DFT results

Formula & Symmetry & System & Theory & Remark & Result \\
\hline
product complex of the gas-phase protonolysis PtF$_6$ + (CH$_3$)$_3$CNH$_2$ → Pt((CH$_3$)$_3$CNH)F$_5$ + HF & - & S = 1 & ωB97X-D3(BJ) & - & Pt-F distance (bond that the reaction breaks) 3.62 Å; Pt-F Mayer bond order (bond that the reaction breaks) 0.00; H-N distance (bond that the reaction breaks) 2.77 Å; H-N Mayer bond order (bond that the reaction breaks) 0.00; Pt-N distance (bond that the reaction forms) 2.00 Å; Pt-N Mayer bond order (bond that the reaction forms) 0.71 \\
adsorbate-free TiC(100) & - & recoil ejection of Ti from the surface, Ti sitting 0.10 Å below the top atom, 5-fold coordinated to substrate C, kicked straight out along the normal, lateral cell area 0.75 nm², 0 K & RPBE on r²SCAN geometries & not checked against measurements; the free atom's calculated spin isn't the real one's & frozen-atom removal energy (to take neutral Ti far away with every atom frozen) 12.71 eV \\
TiSi & Pnma & Ag on Si's site & r2SCAN & - & Bader charge of Ag -1.30 e; magnetic moment of Ag 0 μB; relaxation volume 8.1 Å³; shortest Ag-Si distance 2.42 Å; shortest Ag-Ti distance 2.66 Å \\
cubic W & Im$\bar{3}$m & random distribution of I on the W sublattice, concentration of 6.0 per 100 host sites, no thermal vibrations, isotropic average & PBEsol + Kubo-Greenwood & spin-orbit coupling, which is left out, would probably raise it & residual resistivity 59.1 μΩ cm; residual resistivity per defect concentration 9.8 μΩ cm per % of sites \\
amorphous HfO2 with 6.7 OH per nm² & - & reaction O-H* + ZnEt2 → O-ZnEt* + C2H6 (first ligand exchange), 1.19 nm² cell & rev-vdW-DF2//r²SCAN+rVV10 & r2SCAN+rVV10 missed its lab check on barriers; one patch of a glass that a learned potential made & activation barrier (from the adsorbed state) 0.57 eV; transition-state energy (relative to the separated reactants) -0.18 eV; reverse barrier (from the adsorbed products) 1.69 eV; overall barrier (largest rise from any state to a later one, desorption included) 0.57 eV \\
w-AlN & - & Ta$_{Al}$, charge +1, spin 1/2, about Cs symmetry, nucleus: Al with 4 N at 1.87 to 1.89 Å, 3.22 Å from the atom with the most spin, mean of 2 alike & DD-PBE0 on HSE06 geometries & the isotropic part lacks core polarization & isotropic ²⁷Al hyperfine coupling a 8.26 MHz; axial ²⁷Al hyperfine coupling b (A∥ = a + 2b) 0.94 MHz \\
reaction Ru(C2H5)Cp(CO)2* → RuCp(CO)2* + C2H5* on Ru(10-15) precovered with 8.9 CO per nm² & - & slab area 1.69 × 10⁻¹⁴ cm² per cell & RPBE//rev-vdW-DF2 & the barrier may be far too high, as the path may not begin at the reactant's lowest pose; the reactant is unbound in this method, so this means little & activation barrier from the adsorbed reactant 0.75 eV \\
InGaZnO$_4$ quenched into the amorphous state at 3 K ps⁻¹ & - & nearest metal to an H on metal at interstitial H (charge -1) & r2SCAN & such values missed their lab check; a learned potential made the glass; some sites include a lasting rearrangement of the glass; most sites probably have a lower form & size of the quadrupole coupling C_Q of ⁶⁷Zn (mean over 16 sites where that is Zn) 19.9 MHz; size of the quadrupole coupling C_Q of ⁶⁷Zn (lowest of 16 sites where that is Zn) 5.9 MHz; size of the quadrupole coupling C_Q of ⁶⁷Zn (highest of 16 sites where that is Zn) 36.1 MHz; scatter (1σ) of the size of the quadrupole coupling C_Q of ⁶⁷Zn (over 16 sites where that is Zn) 9.9 MHz; size of the quadrupole coupling C_Q of ⁶⁷Zn (mean over the 6 sites where it's bonded to 4 O and 1 H) 20.2 MHz \\
stibnite Sb2S3 & Pnma & Na on Sb's site, on the 4c site with 6 S neighbours at a mean 2.84 Å & HSE06 & a lower state may be missing & transition level above valence band (0/-2) 0.59 eV; transition level below conduction band (0/-2) 1.24 eV \\
conversion of adsorbed Rh(acac)(CO)$_2$ into Rh(CH$_3$C(O)CHC(CH$_2$)O)(CO)$_2$* and H* on Rh(211) pre-covered with 7.9 NH species nm⁻² & - & 1.78 nm² cell, acac: acetylacetonate & harmonic transition-state theory on RPBE//rev-vdW-DF2 & may be too fast, as any rise to the separated fragments isn't counted & log10 of the forward rate constant in s⁻¹ (200 °C) -8.6; log10 of the forward rate constant in s⁻¹ (300 °C) -5.0; log10 of the forward rate constant in s⁻¹ (400 °C) -2.5; log10 of the reaction probability per collision from the gas (300 °C, if the layer doesn't block it) -24.1 \\
amorphous oxide with a metal composition of In:Ga:Zn = 5:1:3 & - & In atom (with a share of the trapped electrons; neighbours O at 2.14, 2.17, 2.23 and 2.30 Å; nearest metal In at 2.92 Å; 1.81 Å from the defect) at an O vacancy holding one H (charge -1; as H on metal; the missing O was bonded to 4 In; nearest metals In at 1.8 Å, In at 1.9 Å, In at 2.1 Å, In at 2.8 Å and Ga at 3.7 Å) & LAK on r²SCAN geometries & such values missed their lab check, which had only other elements; a learned potential made the glass; it may ionize in a larger cell; metals trap two of the electrons, and in HSE06 such forms are almost never as stable as charge +1 & quadrupole coupling C_Q of ¹¹⁵In 212 MHz; field-gradient asymmetry η 0.52 \\
hexagonal WC & P$\bar{6}$m2 & Sn impurity, chemical potentials bounded by the elemental phases or spontaneous vacancy formation, competing compounds not considered & PBEsol on r²SCAN geometries & the same calculation in r2SCAN missed its lab check; this route is in doubt & equilibrium activation energy of diffusion by C vacancies, from its most stable site (W-rich) 8.75 eV; equilibrium activation energy of diffusion by C vacancies, from its most stable site (C-rich) 10.22 eV \\
2H-WSe2 (P63/mmc) with Zr on 4.17% of the W sites (6.7×10²⁰ cm⁻³) & - & bulk layered crystal, periodic array of neutral dopants, at the undoped r2SCAN+rVV10 lattice, no spin-orbit coupling & r²SCAN on r²SCAN+rVV10 geometries & not checked against measurements & shift of the valence band edge on doping (aligned at the host's cores) 0.127 eV; spectral weight kept by the valence band edge 87 %; share of the valence band edge on Zr 4.2 %; shift of the conduction band edge on doping (aligned at the host's cores) 0.045 eV; spectral weight kept by the conduction band edge 96 %; share of the conduction band edge on Zr 0.5 % \\
amorphous In-Ga-Zn oxide (In:Ga:Zn = 2:1:2) & - & O atom (bonded to 2 In and 2 Zn; 3.43 Å from the defect) at an O vacancy with one H 2.9 Å away (charge -1; as H on metal; the missing O was bonded to 2 Ga and 1 Zn; the metals nearest to the vacant site are In at 2.1 Å, In at 2.1 Å, Zn at 2.2 Å, Zn at 3.3 Å and Ga at 3.4 Å) & r2SCAN & such values missed their lab check; a learned potential made the glass; it may ionize in a larger cell; metals trap two of the electrons, and in HSE06 such forms are almost never as stable as charge +1; includes a lasting rearrangement of the glass & quadrupole coupling C_Q of ¹⁷O -2.46 MHz; field-gradient asymmetry η 0.24 \\
free pair of neutral hafnium and thallium atoms & - & lowest-energy state found, separate α and β spatial orbitals & scalar-relativistic r²SCAN & - & expectation value of S² (1 Å apart) 3.76; expectation value of S² (1.1 Å apart) 8.76; expectation value of S² (1.2 Å apart) 8.76; expectation value of S² (1.3 Å apart) 8.76; expectation value of S² (1.4 Å apart) 8.76; expectation value of S² (1.5 Å apart) 8.76 \\
HF adsorbed on Si-terminated MnP-type RhSi(011) (axes b < a < c) precovered with 10.1 F per nm² & - & 1.58 nm² cell & rev-vdW-DF2 & the surface itself rearranges; the layer rearranges into a lower form than its reference; the layer has a lower arrangement that the search missed; may include a further rebuilding of the surface & net Bader charge on the adsorbate 0.00 e; work function change on adsorption -0.05 eV; highest harmonic wavenumber of the adsorbate 3337 cm-1 \\